First-principles data

At the r2SCAN molecular dynamics level, the recoil ejection of Hf from the surface of rearranged form of bare monoclinic HfO2(001), then modified (added HCl: 0.9 per nm²) (kick along the outward normal to the Hf atom, which has 5 Hf-O and 1 Hf-Cl bonds to the surface and lies 1.97 Å below the highest atom, 1.06 nm² cell at 0 K, one trajectory after a recoil of 17.58 eV, the departing fragment being the kicked atoms with any ligands that hung on them, less any that have broken away) (remark: may be off, as the trajectory didn't conserve energy well) shows a magnetic moment within the departing fragment's atomic spheres (at 112.3 fs) of 0.00 μB, a magnetic moment within the departing fragment's atomic spheres (at 145.3 fs) of 0.00 μB, a magnetic moment within the departing fragment's atomic spheres (at 182.8 fs) of 0.00 μB and a magnetic moment within the departing fragment's atomic spheres (at 224.8 fs) of 0.00 μB.
According to LC-ωPBE-D3(BJ)/SMD//B3LYP-D4, the Ge-Si bond-breaking step in wet etching of SiGe (modeled by the GeH2(SiH3)-SiH3 cluster) by liquid water (direct reaction in pure water with no adduct, 6 more waters included explicitly, alternative to the lowest route found) (remark: this method missed its lab check; rough, as a constrained structure stands in for a saddle; ωB97M-V's barriers for Ge and SiGe are far above those from measured etch rates) has a Gibbs energy barrier at 25 °C (largest rise from the reactants or any minimum reached first) of 201.6 kJ/mol.